r²SCAN+rVV10 run on Cs2U2NpSe6 (space group C2/m) finished: energy above the convex hull = 0.0 meV/atom, atomisation energy per atom = 4.84 eV per atom, mass density = 6.07 g/cm^3, E_form (SOC) = -1.680 eV per atom